Compound; Symmetry; Functional; Bulk density of states at the Fermi energy [states/(eV atom)]
PtSi; Pnma, orthorhombic; PBEsol + non-self-consistent spin-orbit coupling on rescaled r2SCAN geometries; 0.242
NiSi2; Fm-3m; PBEsol on rescaled r2SCAN geometries; 0.290
Mo3Al; Pm-3n, cubic; r²SCAN; 0.425
IrSi; Pnma, orthorhombic; r²SCAN; 0.323
CuAl2; I4/mcm; RPBE on rescaled r2SCAN geometries; 0.335
RhAl; Pm-3m, cubic; PBEsol on rescaled r2SCAN geometries; 0.233
TiSi2; Fddd, orthorhombic; r²SCAN; 0.356
Ta; Im-3m, cubic; RPBE on rescaled r2SCAN geometries; 1.33